With LDA on r²SCAN+rVV10 geometries, we obtain for Gd_Al at the 180° domain wall parallel to (21-30) in hexagonal wurtzite AlN (IDB*-type boundary kinked every 2½ cells, advancing by displacement of its kinks, defect in the 0 charge state, 82 Å² of wall per defect) (remark: not checked against measurements; a deeper place may be missing) an E_bind (defect–wall, positive when attractive) of 0.046 eV.

With RPBE//rev-vdW-DF2, we obtain for the reaction 3 IrCp(CO)2(g) + 10 SiH2I2(g) → Ir3Si5(s) + 3 CpH(g) + 5 SiI4(g) + 6 CO(g) + 17/2 H2(g) (remark: this method missed its lab check, putting depositions too far uphill) an electronic energy change of the reaction, ΔE of -0.46 eV, a ΔG at 200 °C with each gas at 1 bar of -5.51 eV, a ΔG at 300 °C with each gas at 1 bar of -6.47 eV and a ΔG at 400 °C with each gas at 1 bar of -7.44 eV.

Calculations on bis(ethylcyclopentadienyl)ruthenium adsorbed on a full inhibitor layer of 2,2,6,6-tetramethyl-3,5-heptanedione (enol) (bound by Hthd → C11H19O2* + ½ H2; 1.9 per nm²) on bare Ru(0001) (1.57 nm² cell) with transition-state theory on r²SCAN+rVV10 (remark: not checked against measurements; with estimated vibrations) yield a log10 of the rate constant for non-dissociative desorption in s⁻¹ at 150 °C of 11.8.

Calculations on the reaction Al(CH3)2Cl* + TiCl4* → Al(CH3)2Cl2* + TiCl3* on Al-terminated γ-TiAl(110) with RPBE//rev-vdW-DF2 (remark: may include the slab's own magnetism; only an estimate, as no saddle converged) yield an Ea relative to separately adsorbed reactants of 0.65 eV.

With rev-vdW-DF2//r²SCAN+rVV10, we obtain for atomic Cl adsorbed on fluorinated α-Al2O3(1-102), with 8.2 terminal F and 8.2 bridging F per nm² (coverage of 0.82 nm⁻²) (remark: not checked against measurements; the surface is metastable, as it has a lower form; a bond of the surface opens) an adsorption energy, negative when adsorption is favourable of -0.83 eV and an E_ads (vs. ½ Cl2) of 0.58 eV.

Calculations on P21/c HfO2 co-doped with 3.12% V on the cation sublattice and 1.56% N on the anion sublattice (σ = 0, single SQS configuration, Hf31VO63N) with r²SCAN+rVV10 yield an effective coordination number of vanadium of 3.0, a mean bond length at V sites of 1.772 Å, an effective coordination number of hafnium of 6.7, a mean bond length at Hf sites of 2.126 Å, an effective coordination number of oxygen of 3.4 and a mean bond length at O sites of 2.122 Å.

With transition-state theory on optB88-vdW//r²SCAN+rVV10, we obtain for bis(ethylcyclopentadienyl)ruthenium adsorbed on a full inhibitor layer of (dimethylamino)trimethylsilane (bound by SiMe3(NMe2) + H* → SiC3H9* + C2H7N; 2.0 per nm²) on OH- and NH-terminated β-Si3N4(0001) (6.0 OH/nm², 6.0 NH/nm²) (A = 1.50 nm², P = 10 Pa) (remark: not checked against measurements; the slab has a lower form; with estimated vibrations) a log10 of the equilibrium fractional coverage by the intact molecule at 250 °C, ignoring reactions of -7.0.

With r2SCAN meta-GGA, we obtain for near-interface regular oxygen atom, a-HfO2 on a-InGaZn4O7 (4.0 Å into the amorphous InGaZn4O7 from interface 1, total charge +1, reaction: O-H → H on another O, sought towards the channel's middle) (remark: one path at one site in one model; only H's modes are counted; not checked against measurements) a zero-point energy correction to the forward activation energy, with hydrogen of -0.132 eV, a ZPE correction to the forward barrier (D) of -0.094 eV, a ZPVE correction to the reverse reaction barrier with H of -0.137 eV, a zero-point vibrational energy correction to the reverse activation barrier, deuterium isotope of -0.097 eV, a change in reaction energy due to zero-point energy, for hydrogen of 0.004 eV and a reaction-energy shift from zero-point motion for ²H of 0.003 eV.